| Formula | Symmetry | System | Method | Result |
|---|---|---|---|---|
| Lu2Os2O7 | Fd-3m | - | MACE-MPA-0 (machine-learned potential) | ΔEf -2.3 eV/atom |
| FeScBa₂O₆ | P4/mmm, no. 123 | ordering with P4/mmm symmetry, 67% of pairs unlike | r2SCAN | highest spin magnetic moment among all atomic sites 2.794 Bohr magnetons; energy relative to the ordered Fm-3m structure 20.87 meV per atom |